Q: What does DFT-r2SCAN give for Sc6BiAs2Te3 (space group C2/m)?
A: The plasma energy is 2.40 eV, the Fermi-surface rms average of vF is 3.74 ×10⁵ m/s, the figure of merit ρ0λ is 34.1 ×10⁻¹⁶ Ω m², the minimum plasma frequency is 1.92 eV, the maximum plasma frequency is 3.05 eV and the best-axis ρλ is 21.2 ×10⁻¹⁶ Ω m².

Q: What does r2SCAN+rVV10 give for BaTi4Se8 (space group R-3m)?
A: The plasma energy is 1.73 eV, the Fermi-surface rms average of vF is 2.28 ×10⁵ m/s, the figure of merit ρ0λ is 41.3 ×10⁻¹⁶ Ω m², the minimum plasma frequency is 0.36 eV, the maximum plasma frequency is 2.11 eV and the best-axis ρλ is 28.1 ×10⁻¹⁶ Ω m².

Task: estimate the DFT-r2SCAN result for BaMg2In4Ga (space group R-3m).
Answer: plasma energy 5.34 eV, Fermi-surface rms average of vF 8.51 ×10⁵ m/s, figure of merit ρ0λ 16.1 ×10⁻¹⁶ Ω m², minimum plasma frequency 2.79 eV, maximum plasma frequency 6.24 eV and best-axis ρλ 12.4 ×10⁻¹⁶ Ω m²

Task: estimate the DFT-r2SCAN result for T′-La2PdO4 (space group I4/mmm).
Answer: plasma energy 2.08 eV, Fermi-surface rms average of vF 2.20 ×10⁵ m/s, figure of merit ρ0λ 43.9 ×10⁻¹⁶ Ω m², minimum plasma frequency 0.09 eV, maximum plasma frequency 2.54 eV and best-axis ρλ 29.4 ×10⁻¹⁶ Ω m²